Computed values

We ran r²SCAN on a learned potential's geometries on an extra N atom in amorphous Ru72B28 (mean over cells) (remark: an unconverged hop may be higher; a learned potential made the glass) and found that its mean hop length along the easiest endless path is 1.1 Å.
When an additional N atom in a-Ru70Ta30 (mean over cells) is calculated with r²SCAN on a learned potential's geometries (remark: a learned potential made the glass), the mean hop length along the easiest endless path is 1.3 Å.